Simulation summary

ωB97M-V/SMD//B3LYP-D4 predicts that the intermediate in the aqueous oxidation of the Si-Si bond of SiF-Si under the dimer of a nine-atom cage cut from Si(100) and capped with H (a cluster model of silicon) by HO2⁻ (3 further explicit waters, etchant at 1 mol/L, multistep oxidation; at this point: adduct) has a Wiberg index of the scissile Si–Si bond to the leaving group of 0.91, an intrinsic atomic orbital (IAO) charge on the Si center of 0.78 e, a net atomic charge of the leaving Si from IAO population analysis of 0.17 e and a Si-O WBO (newly formed bond) of 0.62.

ωB97M-V/SMD//B3LYP-D4 predicts that the first transition state in the aqueous cleavage of the Si-Si bond of Si(OSiH3)3-SiH3 (a cluster model of silicon under its native oxide) by F⁻ (3 further explicit waters, etchant at 1 mol/L, associative path; at this point: Si-F forms) has a Wiberg index of the scissile Si–Si bond to the leaving group of 0.90, an intrinsic atomic orbital (IAO) charge on the Si center of 1.50 e, a net atomic charge of the leaving Si from IAO population analysis of 0.34 e and a forming-bond Si–F Wiberg index of 0.18.

ωB97M-V/SMD//B3LYP-D4 predicts that the second transition state in the aqueous oxidation of the Si-Si bond of SiF2-Si on an edge of a ten-atom cage cut from silicon and capped with H, as on a (100) face (a cluster model of silicon) by HO2⁻ (3 further explicit waters, etchant at 1 mol/L, multistep oxidation; at this point: Si-O forms, Si-Si breaks, O-O breaks and H transfer) has a Wiberg index of the scissile Si–Si bond to the leaving group of 0.60, an intrinsic atomic orbital (IAO) charge on the Si center of 1.39 e and a net atomic charge of the leaving Si from IAO population analysis of -0.04 e.

ωB97M-V/SMD//B3LYP-D4 predicts that the first transition state in the aqueous cleavage of the Si-Si bond of Si(OH)3-SiH2CH3 (a cluster model of carbon-doped silicon) by OH⁻ (3 further explicit waters, etchant at 1 mol/L, associative path; at this point: Si-O forms) has a Wiberg index of the scissile Si–Si bond to the leaving group of 0.88, an intrinsic atomic orbital (IAO) charge on the Si center of 1.51 e, a net atomic charge of the leaving Si from IAO population analysis of 0.52 e and a forming-bond Si–O Wiberg index of 0.19.

ωB97M-V/SMD//B3LYP-D4 predicts that the first transition state in the aqueous oxidation of the Si-Si bond of Si(SiH3)F2-SiH3 (a cluster model of silicon) by peracetic acid (3 further explicit waters, etchant at 1 mol/L, multistep oxidation; at this point: Si-O forms and H transfer) has a Wiberg index of the scissile Si–Si bond to the leaving group of 0.93, an intrinsic atomic orbital (IAO) charge on the Si center of 1.15 e, a net atomic charge of the leaving Si from IAO population analysis of 0.34 e and a forming-bond Si–O Wiberg index of 0.26.

ωB97M-V/SMD//B3LYP-D4 gives the intermediate in the aqueous oxidation of the Si-Si bond of SiF2-Si on an edge of a ten-atom cage cut from silicon and capped with H, as on a (100) face (a cluster model of silicon) by H2O2 (3 further explicit waters, etchant at 1 mol/L, multistep oxidation; at this point: adduct) a Wiberg index of the scissile Si–Si bond to the leaving group of 0.87, an intrinsic atomic orbital (IAO) charge on the Si center of 1.22 e, a net atomic charge of the leaving Si from IAO population analysis of -0.04 e and a Si-O WBO (newly formed bond) of 0.48.

ωB97M-V/SMD//B3LYP-D4 predicts that the first transition state in the aqueous oxidation of the Si-Si bond of SiH(OH)2-SiH3 (a cluster model of silicon) by H2O2 (3 further explicit waters, etchant at 1 mol/L, multistep oxidation; at this point: Si-O forms and 3 H transfers) has a Wiberg index of the scissile Si–Si bond to the leaving group of 0.85, an intrinsic atomic orbital (IAO) charge on the Si center of 1.25 e, a net atomic charge of the leaving Si from IAO population analysis of 0.25 e and a forming-bond Si–O Wiberg index of 0.44.

ωB97M-V/SMD//B3LYP-D4 gives the first intermediate in the aqueous cleavage of the Si-Si bond of Si(SiH3)(OH)2-SiH3 (a cluster model of silicon) by HF2⁻ (3 further explicit waters, etchant at 1 mol/L, associative path; at this point: adduct) a Wiberg index of the scissile Si–Si bond to the leaving group of 0.91, an intrinsic atomic orbital (IAO) charge on the Si center of 1.12 e, a net atomic charge of the leaving Si from IAO population analysis of 0.29 e and a Si-F WBO (newly formed bond) of 0.41.